DFT results

When tetragonal TaVO$_4$ [I4$_1$md, No. 109] is calculated with r2SCAN+rVV10, the bulk modulus B is 237 GPa.
When hexagonal YAuGe [P6$_3$mc, No. 186] is calculated with r²SCAN, the bulk modulus B is 100 GPa.
We ran r²SCAN on hexagonal MgTaON [P6$_3$mc, No. 186] and found that its bulk modulus B is 240 GPa.
We ran r²SCAN on cubic YRu$_2$Zn$_{20}$ [Fd$\bar{3}$m, No. 227] and found that its bulk modulus B is 106 GPa.
When PbBiGaHf2Ti3O16 [P-1] is calculated with r2SCAN+rVV10, the bulk modulus B is 175 GPa.
We ran r2SCAN+rVV10 on triclinic RbGaGe$_4$Se$_{10}$ [P$\bar{1}$, No. 2] and found that its bulk modulus B is 14 GPa.
When cubic Dy$_6$Ni$_{16}$Ge$_7$ [Fm$\bar{3}$m, No. 225] is calculated with r²SCAN, the bulk modulus B is 144 GPa.
When monoclinic Ti$_5$C$_3$O$_2$ [C2/m, No. 12] is calculated with r²SCAN, the bulk modulus B is 245 GPa.